Ge2SeTe, sheet / rev-vdW-DF2 / E_vac − E_CBM: 3.9 eV
Mo2SSe3, sheet, +1.5% biaxial strain in its plane / PBE (remark: doubtful) / E_vac − E_CBM: 4.4 eV
PbBi2Te4, sheet / r2SCAN / E_vac − E_CBM: 4.4 eV
MoSe2, sheet / PBEsol / E_vac − E_CBM: 4.0 eV
ZrSe2, sheet, +2.4% uniaxial strain along the shortest lattice vector, other dimensions fixed / PBE / E_vac − E_CBM: 5.1 eV
AuCuO4Cl2, sheet / r2SCAN / E_vac − E_CBM: 6.1 eV
Hf2ZrS3Se3, sheet, +1% uniaxial strain along the shortest lattice vector / PBEsol / E_vac − E_CBM: 5.1 eV
Ga4SeS3, sheet, uniaxial strain of +0.8% in the sheet plane, transverse to the shortest primitive vector / r2SCAN+D3(BJ) (remark: doubtful) / E_vac − E_CBM: 3.7 eV
PbGeAs2, sheet / rSCAN (remark: doubtful) / E_vac − E_CBM: 3.9 eV
MoSeTe, sheet, uniaxial strain of +1.5% in the sheet plane, transverse to the shortest primitive vector / PBE (remark: doubtful) / E_vac − E_CBM: 4.3 eV
TiS2, sheet / HSEsol / E_vac − E_CBM: 5.5 eV
In3GaSe3S, sheet, -0.75% biaxial strain in its plane / r2SCAN (remark: doubtful) / E_vac − E_CBM: 4.3 eV
Tl2Ga2S3Te, sheet / HSE06 (remark: doubtful) / E_vac − E_CBM: 4.9 eV
Mo2SeTe3, sheet, ΔL/L_0 = +1% along the in-plane direction orthogonal to a shortest lattice vector, other dimensions clamped / PBEsol (remark: doubtful) / E_vac − E_CBM: 3.7 eV
Sn3S4Se2, sheet / PBE+D3 / E_vac − E_CBM: 5.2 eV
As2S3, sheet, +1% uniaxial strain in its plane, at right angles to a shortest lattice vector / PBEsol+D3 / E_vac − E_CBM: 3.8 eV